DFT results

r2SCAN ΔSCF run on 2H-MoS2 (space group P63/mmc, No. 194), S-site N, 2H polytype, at the measured lattice, charge -1, atom: Mo with 1 N at 2.02 Å and 5 S at 2.41 to 2.42 Å, 2.0 Å from the defect (remark: such values missed their lab check, which had only other elements) finished: ΔEB(Mo 3d) relative to the perfect crystal = -0.38 eV, initial-state contribution to the Mo 3d core-level shift relative to the perfect crystal = -0.41 eV, screening contribution to the Mo 3d binding-energy shift with respect to the pristine crystal = 0.03 eV